First-principles data

[r²SCAN] CrCo3As4 in Pm: ΔHf = -0.20 eV per atom
[r²SCAN+rVV10] SbPO2F6 in P-1: ΔHf = -2.51 eV per atom
[r²SCAN+rVV10] Fr2Zn2Se3 in C2/m: ΔHf = -1.06 eV per atom
[r²SCAN] Zr4Zn in I4/m: ΔHf = -0.05 eV per atom
[r²SCAN] LiMgP in Pnma: ΔHf = -0.89 eV per atom
[r²SCAN] Mg2Pd2In in R-3m: ΔHf = -0.59 eV per atom
[r²SCAN+rVV10] Cs8Sb2Se in Immm: ΔHf = -0.77 eV per atom
[r²SCAN] CaMg3Ag2 in P6/mmm: ΔHf = -0.18 eV per atom
[r²SCAN] Cu2InSi in P2_1/m: ΔHf = 0.02 eV per atom
[r²SCAN] Ce2CuMnS5 in Cmc2_1: ΔHf = -1.64 eV per atom
[r²SCAN] Sc2Fe3Ir in R-3m: ΔHf = -0.48 eV per atom
[r²SCAN+rVV10] Rb3LiCe2Se6 in C2/m: ΔHf = -1.70 eV per atom
[r²SCAN] La2Co3IrAs4 in P-4m2: ΔHf = -0.78 eV per atom
[r²SCAN] CsRb2IrH6 in Fm-3m: ΔHf = -0.43 eV per atom
[r²SCAN] Ag2AlAsS4 in P1: ΔHf = -0.44 eV per atom
[r²SCAN] TaMoB3 in Cmcm: ΔHf = -0.64 eV per atom
[r²SCAN] ScHfCoRu in P4mm: ΔHf = -0.58 eV per atom
[r²SCAN] Y5Ge2O12 in C2/m: ΔHf = -3.15 eV per atom
[r²SCAN] CaZrP2 in R-3m: ΔHf = -1.48 eV per atom
[r²SCAN] Pd2ZrIn in P63/mmc: ΔHf = -0.70 eV per atom
[r²SCAN+rVV10] BaCaHgBi2 in Cmc2_1: ΔHf = -0.87 eV per atom
[r²SCAN+rVV10] ordered Rb0.5Li0.5PmSe2 in Cmcm: ΔHf = -1.98 eV per atom
[r²SCAN+rVV10] Cs2PaOCl5 in I4mm: ΔHf = -2.56 eV per atom
[r²SCAN] CaPd2Pt3 in P6/mmm: ΔHf = -0.55 eV per atom